First-principles data

Lu<sub>2</sub>MgO<sub>4</sub> in I4/mmm, no. 139, same cell size and shape as MgSc<sub>2</sub>O<sub>4</sub> by DFT (PBEsol) => m<sub>h</sub>* (harmonic average over directions) 1.206 m₀